Simulation summary

an intermediate of the gas-phase ligand exchange WO2Cl2 + AlH3 → WH(O)2Cl + AlH2Cl, singlet, with both the old and the new bonds by ωB97X-D3(BJ) -> Al-Cl distance (bond that the reaction forms) 2.25 Å, Al-Cl Mayer bond order (bond that the reaction forms) 0.71
gaseous AlCl2(NC4H8)⁻, doublet, anion of: dichloro(pyrrolidino)aluminium by ωB97X-D3(BJ) -> Al-Cl distance (center to ligand) 2.212 Å, Al-N distance 1.827 Å, Cl-Al-Cl angle 110 degrees, Cl-Al-N angle 106 degrees
entrance-channel complex of the gas-phase AlCl3 + Al(CH3)3 → Al(CH3)Cl2 + Al(CH3)2Cl exchange reaction, calculated as a singlet by ωB97X-D3(BJ) -> Al-Cl distance (bond that the reaction breaks) 2.10 Å, Al-Cl Mayer bond order (bond that the reaction breaks) 1.17, Al-C distance (bond that the reaction breaks) 1.99 Å, Al-C Mayer bond order (bond that the reaction breaks) 0.89, Al-C distance (bond that the reaction forms) 2.24 Å, Al-C Mayer bond order (bond that the reaction forms) 0.49
the transition state of the gas-phase ligand exchange MoOCl4 + Al(CH3)3 → MoO(CH3)Cl3 + Al(CH3)2Cl, singlet path, step 1 of 2 by ωB97X-D3(BJ) -> Al-Cl distance (bond that the reaction forms) 2.31 Å, Al-Cl Mayer bond order (bond that the reaction forms) 0.49
homogeneous gas reaction in which AlCl3 and Zn(C2H5)2 swap ligands to yield Al(C2H5)Cl2 and Zn(C2H5)Cl by ωB97X-D3(BJ) -> Al-Cl distance (reacting bond in the first reactant) 2.07 Å, Al-Cl Mayer bond order (reacting bond in the first reactant) 1.27, Hirshfeld charge on the Al in the first reactant 0.54 e, Zn-C distance (reacting bond in the second reactant) 1.96 Å, Zn-C Mayer bond order (reacting bond in the second reactant) 0.97, Hirshfeld charge on the Zn in the second reactant 0.48 e
post-reaction complex of the ligand exchange TiCl$_{4}$ + AlH(CH$_{3}$)$_{2}$ → TiHCl$_{3}$ + Al(CH$_{3}$)$_{2}$Cl in the gas phase, singlet spin state by ωB97X-D3(BJ) -> Al-Cl distance (bond that the reaction forms) 2.29 Å, Al-Cl Mayer bond order (bond that the reaction forms) 0.60
ligand-exchange intermediate for Ti(CH$_{3}$)Cl$_{3}$(g) + AlH$_{3}$(g) → TiH(CH$_{3}$)Cl$_{2}$(g) + AlH$_{2}$Cl(g), S = 0, new bonds formed and old bonds not yet broken by ωB97X-D3(BJ) -> Al-Cl distance (bond that the reaction forms) 2.24 Å, Al-Cl Mayer bond order (bond that the reaction forms) 0.70
product complex of the gas-phase ligand exchange AlCl3 + Al(N(CH3)2)3 → Al(N(CH3)2)Cl2 + Al(N(CH3)2)2Cl, singlet spin state by ωB97X-D3(BJ) -> Al-Cl distance (bond that the reaction forms) 2.13 Å, Al-Cl Mayer bond order (bond that the reaction forms) 1.17
gaseous AlCl2(SH)⁺, doublet, cation of: dichloro(sulfanyl)aluminium by ωB97X-D3(BJ) -> Al-Cl distance (center to ligand) 2.025 Å, Al-S distance 2.355 Å, Cl-Al-Cl angle 143 degrees, smallest Cl-Al-S angle 108 degrees, largest Cl-Al-S angle 109 degrees
the gas-phase insertion AlCl3 + SiCl2 → Al(SiCl3)Cl2 by ωB97X-D3(BJ) -> Al-Cl distance (broken bond, in the product) 3.67 Å, Al-Cl Mayer bond order (broken bond, in the product) 0.04, Al-Si distance (new bond in the product) 2.41 Å, Al-Si Mayer bond order (new bond in the product) 0.87, Si-Cl distance (new bond in the product) 2.04 Å, Si-Cl Mayer bond order (new bond in the product) 1.20
gaseous AlCl3(AsH3) by PBE0-D3(BJ) -> Al-Cl distance (centre to ligand) 2.102 Å, Al-As distance (centre to ligand) 2.577 Å, intrinsic atomic orbital charge on the central Al 0.86 e, Bader charge on the central Al 2.40 e
post-reaction complex of the ligand exchange NbCl$_{5}$ + Al(CH$_{3}$)$_{3}$ → Nb(CH$_{3}$)Cl$_{4}$ + Al(CH$_{3}$)$_{2}$Cl in the gas phase, singlet spin state by ωB97X-D3(BJ) -> Al-Cl distance (bond that the reaction forms) 2.28 Å, Al-Cl Mayer bond order (bond that the reaction forms) 0.61
first-order saddle point on the gas-phase ligand-exchange pathway from VCl$_{4}$ + Al(CH$_{3}$)$_{3}$ to V(CH$_{3}$)Cl$_{3}$ + Al(CH$_{3}$)$_{2}$Cl, S = 1/2 pathway by ωB97X-D3(BJ) -> Al-Cl distance (forming bond) 2.53 Å, Al-Cl Mayer bond order (forming bond) 0.28
gas-phase adduct of AlCl3 with SiH2Cl2 preceding the silylation step that forms Al(SiHCl2)Cl2 and HCl, calculated as a singlet by ωB97X-D3(BJ) -> Al-Cl distance (bond that the reaction breaks) 2.11 Å, Al-Cl Mayer bond order (bond that the reaction breaks) 1.11, H-Si distance (bond that the reaction breaks) 1.47 Å, H-Si Mayer bond order (bond that the reaction breaks) 0.94, Al-Si distance (bond that the reaction forms) 3.42 Å, Al-Si Mayer bond order (bond that the reaction forms) 0.02
gaseous AlCl3(CO) by PBE0-D3(BJ) -> Al-Cl distance (centre to ligand) 2.092 Å, Al-C distance (centre to ligand) 2.172 Å, intrinsic atomic orbital charge on the central Al 0.92 e, Bader charge on the central Al 2.43 e
reactant complex of the gas-phase ligand exchange Ni(tmeda)Cl2 + AlH3 → NiH(tmeda)Cl + AlH2Cl, triplet; tmeda: tetramethylethylenediamine by ωB97X-D3(BJ) -> Al-Cl distance (bond that the reaction forms) 2.35 Å, Al-Cl Mayer bond order (bond that the reaction forms) 0.56